crystal, symmetry, system, functional, remark, result
GeI2Sc2, "R-3m, #166", "temperature: 900, bands: hse06, carriers: holes, doping: 19", strained cells' stresses (r2SCAN+rVV10), -, longitudinal elastic stiffness given to AMSET 56 GPa
C4KLaN8Si, "P21212, #18", -, r2SCAN+rVV10, -, calculated band gap 4.3 eV
Sc5Si4, "P41212, #92", -, r²SCAN, -, E_form -0.8 eV per atom
Mg30NiO32Zn, "P4/mmm, #123", -, r2SCAN+U, without scattering by spins, "BTE-calculated LTC along the a axis at 300 K using r2SCAN+U 30.68 W m⁻¹ K⁻¹; b-axis κL at 300 K from the phonon BTE with r2SCAN+U 30.68 W m⁻¹ K⁻¹; phonon thermal conductivity in the c direction at 300 K from the BTE with r2SCAN+U force constants 31.24 W m⁻¹ K⁻¹; maximum directional κL at 300 K from the r2SCAN+U phonon Boltzmann transport equation 31.24 W m⁻¹ K⁻¹; average κL at 300 K without isotope scattering (r2SCAN+U, phonon BTE) 32.27 W m⁻¹ K⁻¹"
CoSi2Y2, "C2/m, #12", -, "r2SCAN, with independent particles", -, extinction coefficient k of the film at 193 nm 2.05; Re(ñ) of the film at 193 nm 1.85; thickness for OD 3 at 193 nm 52 nm
Hg4Te3S, P-43m, -, HSE, -, volumetric mass density 7.68 g/cm3; energy above the convex hull of competing phases 26 meV atom⁻¹
InNOSr, "Pca21, #29", -, HSE, -, calculated minimum direct band gap 1.82 eV; calculated electronic band gap Eg with SOC included 1.82 eV; volumetric mass density 5.32 g/cm3; energy above the convex hull of competing phases 174 meV atom⁻¹
In2TeO6 (indium tellurate), "P321, #150", -, HSE, -, static dielectric constant κ 11
ZnInAsTe, Pmn21, (010) surface, r2SCAN+rVV10, -, E_surf 0.4 J m⁻²
(132)-oriented Co5GeMn6 surface, "Cmmm, #65", -, r²SCAN, -, E_vac − EF 4.4 eV
Hf3OZr, "Cm, #8", -, r²SCAN, -, compression modulus 139 GPa
(0001)-oriented ordered GaSe0.75S0.25 surface, "P63mc, #186", -, r2SCAN+rVV10, -, E_surf 0.1 J m⁻²
GeTe3Zr, "Pnma, #62", -, r2SCAN+D4, -, average volume per atom 32 Å³ per atom
AlB2Ti2, "P-6m2, #187", -, r²SCAN, -, lowest principal value of ρe-ph at 300 K from the r2SCAN functional 10.96 μΩ cm; ratio of the largest to the smallest principal resistivity calculated with r2SCAN 2.74; r2SCAN electron-phonon resistivity at 77 K in the Ziman approximation 0.81 μΩ cm; temperature coefficient of the phonon-limited resistivity at 300 K in r2SCAN 0.439 % per K; Drude mean free time of electrons at 300 K from the r2SCAN functional 22.6 fs; r2SCAN plasma frequency 3.95 eV
Bi3Sn3Zr10, "P-62m, #189", -, r²SCAN, -, intermediate principal plasma energy normalized to the largest 0.37; solar-weighted absorptance of a planar surface 48 %; visible light transmittance of a film 200 nm thick 0.00 %; plasmonic figure of merit −ε′/ε″ at 555 nm 0.00; reflectance R at λ = 555 nm 50 %; 555 nm reflectivity contrast between light polarizations 3 points
FeSiY, "P4/nmm, #129", -, r²SCAN, -, total magnetic moment per atom 1.0 μB per atom